{"formula": "hexagonal LaPt", "sg": "P6₃/mmc", "xc": "DFT (PBEsol)", "ρ_ph(300 K) in the ab plane [μΩ·cm]": 20.91, "ρ_ph(300 K) along c [μΩ·cm]": 11.56, "electron-phonon coupling constant λ": 0.300, "electron mean free path (EMFP) at room temperature [nm]": 9.572}